compound & case & theory & remark & nuclear quadrupole coupling constant C_Q of ¹⁷O [MHz] \\
\hline
a-InGaZnO4 (low density, 4.75 g/cc) & O atom (bonded to 1 In and 2 Zn; 2.24 Å from the defect) at interstitial H (charge -1; as a hydroxyl; nearest metals Ga at 2.3 Å, Zn at 2.4 Å, In at 2.6 Å, Zn at 2.9 Å and In at 3.0 Å) & HSE06 on r2SCAN geometries & such values missed their lab check; a learned potential made the glass; metals trap two of the electrons, and in HSE06 such forms are almost never as stable as charge +1 & 4.64 \\